Simulation summary

ωB97X-D3(BJ) run on gaseous Mo(allyl)(CO)2⁻, singlet, anion of: (allyl)dicarbonylmolybdenum finished: shortest distance from the central molybdenum atom to a ligand carbon atom = 1.866 Å, maximum centre-to-ligand Mo–C distance = 2.294 Å, θ(C–Mo–C) = 83 °, smallest C-Mo-allyl angle = 103 degrees, largest C-Mo-allyl angle = 126 degrees
ωB97X-D3(BJ) run on gaseous MoCp(CO)2⁻, singlet, anion of: dicarbonyl(cyclopentadienyl)molybdenum finished: shortest distance from the central molybdenum atom to a ligand carbon atom = 1.909 Å, maximum centre-to-ligand Mo–C distance = 2.449 Å, θ(C–Mo–C) = 88 °, C–Mo–Cp bond angle = 123 °
ωB97X-D3(BJ) run on gaseous MoCp2(OH)2⁻, quartet, rearranged, anion of: bis(cyclopentadienyl)dihydroxomolybdenum (remark: a ground state's spin is unsure) finished: minimum internuclear distance r_min(Mo–C) = 2.343 Å, minimum internuclear distance r_min(Mo–O) = 2.012 Å
ωB97X-D3(BJ) run on gaseous MoCp(NH2)2, name: diamido(cyclopentadienyl)molybdenum (remark: a ground state's spin is unsure) finished: shortest distance from the central molybdenum atom to a ligand carbon atom = 2.361 Å, maximum centre-to-ligand Mo–C distance = 2.392 Å, distance from central Mo to ligand N = 1.989 Å, Cnt–Mo–N angle (Cnt = cyclopentadienyl centroid) = 136 °, θ(N–Mo–N) = 88 °
ωB97X-D3(BJ) run on gaseous MoCpH(CO)2, name: dicarbonyl(cyclopentadienyl)hydridomolybdenum (remark: a ground state's spin is unsure) finished: shortest distance from the central molybdenum atom to a ligand carbon atom = 1.981 Å, maximum centre-to-ligand Mo–C distance = 2.364 Å, distance from central Mo to ligand H = 1.671 Å, θ(C–Mo–C) = 102 °, C–Mo–Cp bond angle = 126 °, angle between the Mo–C and Mo–H bonds = 69 °
ωB97X-D3(BJ) run on gaseous MoCpBr2, name: dibromo(cyclopentadienyl)molybdenum finished: shortest distance from the central molybdenum atom to a ligand carbon atom = 2.286 Å, maximum centre-to-ligand Mo–C distance = 2.317 Å, distance from central Mo to ligand Br = 2.451 Å, θ(Br–Mo–Br) = 100 °, Br–Mo–Cp bond angle = 130 °
PBE0-D3(BJ) run on gaseous MoCp(allyl)(CO)2 finished: shortest Mo-C distance, centre to ligand = 1.937 Å, longest Mo–C distance from central atom to ligand = 2.394 Å, intrinsic atomic orbital charge on the central Mo = 0.64 e, Bader charge of the central Mo atom = 1.33 e
ωB97X-D3(BJ) run on gaseous MoCpCl2, name: dichloro(cyclopentadienyl)molybdenum finished: shortest distance from the central molybdenum atom to a ligand carbon atom = 2.287 Å, maximum centre-to-ligand Mo–C distance = 2.322 Å, distance from central Mo to ligand Cl = 2.312 Å, θ(Cl–Mo–Cl) = 98 °, Cl–Mo–Cp bond angle = 131 °
ωB97X-D3(BJ) run on gaseous MoCpMe, name: (cyclopentadienyl)(methyl)molybdenum finished: shortest distance from the central molybdenum atom to a ligand carbon atom = 2.140 Å, maximum centre-to-ligand Mo–C distance = 2.347 Å, C–Mo–Cp bond angle = 166 °
ωB97X-D3(BJ) run on gaseous MoCp(OH)⁺, quartet, cation of: (cyclopentadienyl)(hydroxo)molybdenum finished: shortest distance from the central molybdenum atom to a ligand carbon atom = 2.295 Å, maximum centre-to-ligand Mo–C distance = 2.302 Å, d(Mo–O) = 1.829 Å, Cnt–Mo–O angle (Cnt = cyclopentadienyl centroid) = 179 °
ωB97X-D3(BJ) run on gaseous MoEt⁺, quintet, rearranged, cation of: ethylmolybdenum finished: minimum internuclear distance r_min(Mo–C) = 2.066 Å
ωB97X-D3(BJ) run on gaseous MoCp2Br⁺, singlet, cation of: bromobis(cyclopentadienyl)molybdenum (remark: a ground state's spin is unsure) finished: shortest distance from the central molybdenum atom to a ligand carbon atom = 2.260 Å, maximum centre-to-ligand Mo–C distance = 2.335 Å, d(Mo–Br) = 2.417 Å, Br–Mo–Cp bond angle = 110 °, Cg–Mo–Cg angle (Cg = Cp ring centroid) = 140 °
ωB97X-D3(BJ) run on gaseous Mo(C4H6), name: (butadiene)molybdenum (remark: a ground state's spin is unsure) finished: shortest distance from the central molybdenum atom to a ligand carbon atom = 2.097 Å, maximum centre-to-ligand Mo–C distance = 2.134 Å
ωB97X-D3(BJ) run on gaseous MoCp(NH2)⁻, doublet, anion of: amido(cyclopentadienyl)molybdenum finished: shortest distance from the central molybdenum atom to a ligand carbon atom = 2.142 Å, maximum centre-to-ligand Mo–C distance = 2.354 Å, d(Mo–N) = 1.972 Å, Cnt–Mo–N angle (Cnt = cyclopentadienyl centroid) = 168 °
ωB97X-D3(BJ) run on gaseous Mo(CO)(CNMe)⁺, sextet, cation of: carbonyl(methyl isocyanide)molybdenum finished: shortest distance from the central molybdenum atom to a ligand carbon atom = 2.218 Å, maximum centre-to-ligand Mo–C distance = 2.232 Å, θ(C–Mo–C) = 180 °
ωB97X-D3(BJ) run on gaseous Mo(C2H4)(CO)2, name: dicarbonyl(ethylene)molybdenum finished: shortest distance from the central molybdenum atom to a ligand carbon atom = 1.900 Å, maximum centre-to-ligand Mo–C distance = 2.168 Å, θ(C–Mo–C) = 82 °, C-Mo-C2H4 angle = 96 degrees